First-principles data

In$_2$GaAlN$_4$ (I$\bar{4}$), neutral aluminum vacancy, pure-element reservoirs, 32-atom supercell by PBE (remark: doubtful: it includes the strain energy of another functional's geometry) => formation enthalpy 9.20 eV
NbSi$_3$C$_4$ (P3m1), phosphorus at the silicon position (site 2 of 3), on 1 of 12 sublattice sites by r2SCAN => lattice constant a 3.118 Å, c-axis length 10.66 Å, mean dopant-site bond length (CN = 4) 1.820 Å, change in average atomic volume -0.608 %
Mg$_2$AgAu (Fm$\bar{3}$m) by EAM (force field) => cell volume per atom 19.4 Å³ per atom
indium bismuthide, (100) surface slab, ca. 7 Å thick, outermost bismuth exchanged for antimony by PBEsol => N(E) within ~0.2 eV of E$_F$ 0.589 states/eV per atom
TiIrSi2 (Pmc21), (010) surface, 9.3 Å film by r2SCAN => N(E) within ~0.2 eV of E$_F$ 0.620 states/eV per atom
Cd$_2$HgSeTe$_2$ (P3m1), arsenic at the selenium position, on 1 of 4 sublattice sites by PBEsol (remark: doubtful) => net spin magnetic moment per cell 0.114 μB, largest atomic spin magnetic moment 0.013 μB
CuAl$_3$ (P$\bar{3}$m1), (10$\bar{1}$0) surface, 4.8 Å thick layer by PBE => workfunction 4.23 eV
NaYBi (I4/mmm) by SevenNet-0 (machine-learned potential) => bulk elastic modulus 20 GPa
MnP-type platinum silicide by PBEsol => N(E) within ~0.4 eV of E$_F$ 0.245 states/eV per atom
bcc gold, (110) surface, 4.6 Å thick layer by PW91 => N(E) within ~0.2 eV of E$_F$ 0.310 states/eV per atom
Hf$_3$C$_2$N (I4/mmm), (110) surface, 4.6 Å thick layer by PET-OMat-S (machine-learned potential) => γ$_{surf}$ 1.58 J m-2
SnSi$_2$CGe$_2$ (P3m1), (11$\bar{2}$0) surface, 5.7 Å thick layer by PET-OMat-S (machine-learned potential) => γ$_{surf}$ 1.02 J m-2
TaS2 (R-3m), sheet, 1 layer by vdW-DF-cx => energy of cleavage 0.51 J m-2
SnGe (P6$_3$mc), (10$\bar{1}$0) surface, H-capped slab of thickness 11.1 Å by rev-vdW-DF2 => electron affinity (EA) 4.44 eV
InAlO$_3$ (P6$_3$/mmc), (10$\bar{1}$0) surface, 11.3 Å thick layer by MACE-MPA-0 (machine-learned potential) => γ$_{surf}$ 0.91 J m-2
Mg2AgCuSb2 (R3m), neutral Ag vacancy, 24-atom cell, from the pure elements by PBE+D3 (remark: doubtful: it includes the strain energy of another functional's geometry) => formation enthalpy 0.10 eV
KNi2Se2 (I4/mmm), neutral Ni-on-Se antisite, 25-atom cell by LDA (remark: doubtful: the cell's symmetry or starting geometry may have kept it from a lower structure) => net spin magnetic moment per cell 0.015 μB, largest atomic spin magnetic moment 0.001 μB
Cs2NaInCl6 (Fm-3m), (110) surface, 11.1 Å film by HSE06@PBE => IP 7.84 eV
BaSr$_2$Ti$_3$O$_9$ (P4/mmm), neutral titanium vacancy (site 1 of 2), 30 atoms/cell by r2SCAN (remark: doubtful: the cell's symmetry or starting geometry may have kept it from a lower structure) => largest atomic spin magnetic moment 0.528 μB
monoclinic indium monoselenide (C2/m) by PBE+D3(BJ) => computed energy gap 0.59 eV; vs measured: InSe (phase not stated): band gap = 1.25 eV
In$_4$Ga$_2$P$_3$Sb$_3$ (Cm) by PBEsol => computed energy gap 0.00 eV
corundum-type gallium(III) oxide, (0001) surface, 9.1 Å thick layer by HSE06@PBE => computed energy gap 4.29 eV; vs measured: bulk Ga2O3 (α, corundum, R-3c): band gap = 5.1 eV
Li2TaNbO6 (R3), Pb substituting for Li (site 1 of 2), 1 in 8 by PBEsol => net spin magnetic moment per cell 1 μB, largest atomic spin magnetic moment 0.204 μB
GaAlO3 (Cc), (010) surface, 8.4 Å film by PBE => electron affinity (EA) 3.87 eV